First-principles data

| Formula | System | Theory | Remark | Result |
|---|---|---|---|---|
| Si(001)-(2×1):H with rebonded SB steps | reaction SiCl2(g) + H* → SiHCl2* (insertion in a surface bond) at a surface Si atom that is rebonded to a step, cell cross-section 4.73 nm² parallel to the surface | ωB97M-V//r²SCAN+rVV10 with a CCSD(T) cluster correction | not checked against measurements | precursor-state adsorption energy before reaction (negative = bound) -0.59 eV; E(product) − E(separated reactants) -1.99 eV |
| (101) surface of α-cristobalite SiO<sub>2</sub> with a single-silanol density of 4.9 nm⁻² | etch step (*O)3SiF + CF2(g) → (*O)2SiF-CF2-*O (CF2 inserting into the Si-O back bond), computational cell spanning 1.63 nm² in the surface plane | HSE06-D3(BJ)//r²SCAN+rVV10 with a CCSD(T) cluster correction | not checked against measurements | adsorption energy of the pre-reaction complex (negative if exothermic) -0.40 eV; energy change on forming the product from the separated reactants -0.45 eV |